DFT results

Y3Fe5O12 garnet
functional: HSEsol
Debye temperature: 576 K
experiment: Debye temperature 567 K (garnet, cubic, 293 K, from elastic constants, Hill average of single-crystal constants, ultrasonic pulse)

Ti2GeC MAX phase (space group P6_3/mmc)
functional: HSE06+D3
Debye temperature: 680 K
experiment: Debye temperature 625 K (211 MAX phase, calorimetric)